Calculated properties

Q: What does LC-ωPBE-D3(BJ)/SMD//B3LYP-D4 give for the cleavage of the Si–O bond by H3PO4 in water for the Si(OH)2F-OSiH3 cluster model of SiO2 (no further explicit waters, etchant at 1 mol/L, associative path) (remark: this method missed its lab check; the change with temperature is unreliable)?
A: The common logarithm of the transition-state theory (TST) rate per bond per second in 1 molar etchant at 80 °C is 3.1 and the common logarithm of the transition-state theory (TST) rate per bond per second in 1 molar etchant at 160 °C is 3.2.

Q: What does r2SCAN-D4/SMD//B3LYP-D4 give for HF-induced indium–oxygen bond cleavage in [In(OH)3–OSi(OH)3]⁻ (a molecular model of indium silicate) in aqueous medium (plus 3 explicit H2O, etchant conc. 1 M, route beginning with attachment of the incoming group to the metal) (remark: this method missed its lab check; the change with temperature is unreliable; the metal has fewer neighbors than in many solids, so may react far more easily than its film; the metal may hold too few waters; ωB97M-V's barriers on metals are below measured ones; forms with a further bridge, which can be much lower, were left out)?
A: The common logarithm of the transition-state theory (TST) rate per bond per second in 1 molar etchant at 80 °C is 9.6.

Q: What does LC-ωPBE-D3(BJ)/SMD//B3LYP-D4 give for the aqueous-phase oxidation of the germanium–silicon bond in GeH(SiH3)(OH)-SiH3 (a model cluster for SiGe) using H2O2 as the oxidant along with HF (+3 explicit H2O, [preassociated etchant] = 1 M, stepwise oxidation) (remark: this method missed its lab check; the change with temperature is unreliable; ωB97M-V's barriers for Ge and SiGe are far above those from measured etch rates)?
A: The decadic logarithm of the Eyring–Polanyi rate per bond in s⁻¹ at 80 °C with the pre-formed etchant complex at 1 mol dm⁻³ is -6.0.

Q: What does PBE0-D3(BJ)/SMD//B3LYP-D4 give for Si-H bond oxidation by H2O2 together with HCl in water, with the Si(SiH3)(OH)2-H cluster representing silicon (+3 explicit H2O, [preassociated etchant] = 1 M, stepwise oxidation) (remark: this method missed its lab check; the change with temperature is unreliable)?
A: The decadic logarithm of the Eyring–Polanyi rate per bond in s⁻¹ at 80 °C with the pre-formed etchant complex at 1 mol dm⁻³ is -2.5.

Task: estimate the r2SCAN-D4/SMD//B3LYP-D4 result for the aqueous oxidation of the Si-Si bond of Si(OH)F-Si on an edge of a ten-atom cage cut from silicon and capped with H, as on a (100) face (a cluster model of silicon) by peracetic acid with HF (3 further explicit waters, etchant at 1 mol/L, its parts already together, multistep oxidation) (remark: this method missed its lab check; the change with temperature is unreliable).
Answer: decadic logarithm of the Eyring–Polanyi rate per bond in s⁻¹ at 80 °C with the pre-formed etchant complex at 1 mol dm⁻³ 5.7

Task: estimate the ωB97M-V/C-PCM//B3LYP-D4 result for the aqueous cleavage of the Si-Si bond of Si(OH)F-Si on an edge of a ten-atom cage cut from silicon and capped with H, as on a (100) face (a cluster model of silicon) by F⁻ with NH4⁺ (3 further explicit waters, etchant at 1 mol/L, its parts already together, associative path) (remark: this method missed its lab check; the change with temperature is unreliable).
Answer: decadic logarithm of the Eyring–Polanyi rate per bond in s⁻¹ at 80 °C with the pre-formed etchant complex at 1 mol dm⁻³ 7.5

Task: estimate the PBE0-D3(BJ)/SMD//B3LYP-D4 result for the aqueous cleavage of the Si-N bond of Si(OH)3-NHSi(OH)3 (a cluster model of silicon nitride) by HF with HCl (3 further explicit waters, etchant at 1 mol/L, its parts already together, associative path) (remark: this method missed its lab check; the change with temperature is unreliable; ωB97M-V's Si-N barriers are far below those from measured etch rates).
Answer: decadic logarithm of the Eyring–Polanyi rate per bond in s⁻¹ at 80 °C with the pre-formed etchant complex at 1 mol dm⁻³ 8.7

Q: What does r2SCAN-D4/SMD//B3LYP-D4 give for the breaking of the W-O bond in a cluster model of WO3, WO2(OH)-OWO2OH, on reaction with OH⁻ in the aqueous phase (2 extra explicit H2O, [etchant] = 1 M, hydrolysis pathway) (remark: this method missed its lab check; the change with temperature is unreliable; rough, as its top isn't a saddle; the metal has fewer neighbors than in many solids, so may react far more easily than its film; the metal may hold too few waters; ωB97M-V's barriers on metals are below measured ones; forms with a further bridge, which can be much lower, were left out)?
A: The common logarithm of the transition-state theory (TST) rate per bond per second in 1 molar etchant at 80 °C is 8.9.